YGe3N3 in P21/c was studied in r²SCAN, where its cell volume per atom equals 16.3 Å³/atom.